Simulation summary

[PBE] fluorite-type SnO2, at 3 GPa: crystallographic density D_x = 7.474 g/cm3, average nearest-neighbor distance = 2.215 angstrom, average Sn-site bond length (8 nearest neighbors) = 2.215 angstrom; vs experiment: SnO2 (tetragonal, P42/mnm) at ambient pressure: density 7 g/cm³
[r²SCAN] tetragonal BaCaPd4Bi4 (I4/mmm): crystallographic density D_x = 8.983 g/cm3, average nearest-neighbor distance = 2.946 angstrom, a-axis length = 6.424 angstrom, lattice parameter c = 12.89 angstrom, average Bi-site bond length (6 nearest neighbors) = 2.930 angstrom
[PBEsol] Ag2CoSnS4 (I-42m): crystallographic density D_x = 5.036 g/cm3, average nearest-neighbor distance = 2.315 angstrom, a-axis length = 5.443 angstrom, lattice parameter c = 11.61 angstrom, average Co-site bond length (4 nearest neighbors) = 2.215 angstrom
[PBEsol] L12 MnPt3 (Pm-3m), spins alternating (111) planes: crystallographic density D_x = 18.25 g/cm3, average nearest-neighbor distance = 2.741 angstrom
[PBEsol] monoclinic IrPd3GeSi3 (Pm): crystallographic density D_x = 9.402 g/cm3, average nearest-neighbor distance = 2.419 angstrom, a-axis length = 5.563 angstrom, length of lattice vector b = 3.471 angstrom, lattice parameter c = 6.113 angstrom, angle between the a and c axes of the conventional cell = 90.10 deg
[r²SCAN] Mg4PbP2Bi2 (P4/mmm): crystallographic density D_x = 5.242 g/cm3, average nearest-neighbor distance = 2.699 angstrom, a-axis length = 4.596 angstrom, lattice parameter c = 11.76 angstrom, mean radius of the first coordination shell around the bismuth site = 3.072 angstrom
[PBE] hexagonal ZrAs (P63/mmc), wurtzite starting geometry: crystallographic density D_x = 5.524 g/cm3, average nearest-neighbor distance = 2.673 angstrom, a-axis length = 4.630 angstrom, lattice parameter c = 5.381 angstrom, shortest distance between zirconium and a neighbouring atom = 2.673 angstrom
[PBEsol] tetragonal MgBr2 (P42/mnm): crystallographic density D_x = 3.880 g/cm3, average nearest-neighbor distance = 2.635 angstrom, a-axis length = 6.341 angstrom, lattice parameter c = 3.920 angstrom, average Br-site bond length (3 nearest neighbors) = 2.664 angstrom; vs experiment: MgBr2 (trigonal, P-3m1): density 3.72 g/cm³
[LDA] orthorhombic ZrGe3O8 (Cmmm): crystallographic density D_x = 6.048 g/cm3, average nearest-neighbor distance = 1.900 angstrom, a-axis length = 6.283 angstrom, length of lattice vector b = 6.428 angstrom, lattice parameter c = 5.943 angstrom, average Ge-site bond length (6 nearest neighbors) = 1.901 angstrom
[PBEsol] monoclinic AuCrO2 (C2/m): crystallographic density D_x = 10.07 g/cm3, average nearest-neighbor distance = 2.004 angstrom, a-axis length = 5.007 angstrom, length of lattice vector b = 2.975 angstrom, lattice parameter c = 6.416 angstrom, angle between the a and c axes of the conventional cell = 104.2 deg
[r²SCAN] orthorhombic GaAl2Bi3 (Imm2): crystallographic density D_x = 6.456 g/cm3, average nearest-neighbor distance = 2.752 angstrom, a-axis length = 4.509 angstrom, length of lattice vector b = 13.50 angstrom, lattice parameter c = 6.346 angstrom, average Bi-site bond length (4 nearest neighbors) = 2.755 angstrom
[PBEsol] Lu3InN4 (I4/mmm): crystallographic density D_x = 11.11 g/cm3, average nearest-neighbor distance = 2.330 angstrom, a-axis length = 4.700 angstrom, lattice parameter c = 9.412 angstrom, average Lu-site bond length (6 nearest neighbors) = 2.345 angstrom